the reaction cyclo[CH(SiCl)CHCHCHCH]* → cyclo[CH(Si)CHCHCHCH]* + Cl* on Si-terminated hexagonal MoSi2(10-11) was studied in RPBE//rev-vdW-DF2, where its activation barrier from the adsorbed reactant equals 0.33 eV.